## Ta4Ru5In (P4/mmm, no. 123)
r²SCAN results
Drude plasma energy ħΩ_p: 3.78 eV
rms Fermi velocity ⟨v_F²⟩^(1/2): 3.40 ×10⁵ m/s
ρ_0 × λ: 13.0 ×10⁻¹⁶ Ω m²
lowest Drude plasma frequency: 1.15 eV
plasma frequency along the direction where it is highest: 4.56 eV
resistivity × MFP along the best axis: 9.04 ×10⁻¹⁶ Ω m²

## MoNi3 (Pmmn, no. 59)
r²SCAN results
Drude plasma energy ħΩ_p: 3.90 eV
rms Fermi velocity ⟨v_F²⟩^(1/2): 2.94 ×10⁵ m/s
ρ_0 × λ: 10.4 ×10⁻¹⁶ Ω m²
lowest Drude plasma frequency: 2.40 eV
plasma frequency along the direction where it is highest: 5.69 eV
resistivity × MFP along the best axis: 4.84 ×10⁻¹⁶ Ω m²